Computed values

BPd6Sc2 in P4/mmm, tetragonal by r2SCAN -> Re ε_r at 633 nm wavelength 6.7, ε_2 at 633 nm 33
Ba4Pd3Pt in Pmm2, orthorhombic by r2SCAN -> Re ε_r at 633 nm wavelength 4.0, ε_2 at 633 nm 11